Task: estimate the r²SCAN result for Pd6PtCu intermetallic in P4/mmm.
Answer: ħω_p 5.03 eV, rms electron group velocity at E_F 3.38 ×10⁵ m/s, product of electrical resistivity ρ and carrier mean free path λ 8.88 ×10⁻¹⁶ Ω m², plasma frequency along the direction where it is lowest 4.28 eV, maximum Drude plasma frequency 5.37 eV and resistivity–mean free path product along the best axis 8.12 ×10⁻¹⁶ Ω m²

Q: What does r2SCAN+rVV10 give for C4CsF9O3S in P21?
A: The density of states effective mass of holes is 6.9 m₀, the effective DOS N_v (T = 300 K) is 4.5e+20 per cm³ and the energy spacing of the two uppermost valence bands is 0.00 eV.

Task: estimate the r2SCAN+rVV10 result for the mercury cadmium sulfide HgCdS2 in Pna21.
Answer: hole effective mass along a 0.93 m₀, hole eff. mass (b direction) 0.93 m₀ and hole effective mass along c 1.4 m₀

Q: What does r2SCAN+rVV10 give for Ca2N2Sb3Y4 in I4/mmm?
A: The mean net atomic charge of Ca from Bader analysis is 1.43 e, the mean net atomic charge of Y from Bader analysis is 1.74 e, the mean net atomic charge of Sb from Bader analysis is -1.97 e and the mean net atomic charge of N from Bader analysis is -1.95 e.

Task: estimate the r²SCAN result for GeS4Sc6 in Cmcm.
Answer: C11 165 GPa, C12 74.6 GPa, C13 59.9 GPa, C22 148 GPa, C23 66.4 GPa and C33 160 GPa

Q: What does r²SCAN give for Y2Sc3Pd2 intermetallic in C2/m?
A: The Sc–Pd nearest-neighbor distance is 2.74 Å and the Y–Pd nearest-neighbor distance is 2.98 Å.

Q: What does r²SCAN give for Al4As2BaO12 in I4/m?
A: The K/G is 2.19, the compressional wave velocity is 7.63 km/s, the transverse elastic wave velocity v_t is 4.06 km/s, the v_m is 4.54 km/s, the θ_D is 620 K and the minimum lattice contribution to the thermal conductivity is 1.8 W m-1 K-1.

Q: What does r²SCAN give for AgAuZn2 in Fm-3m?
A: The calculated VBM–CBM gap is 0.00 eV.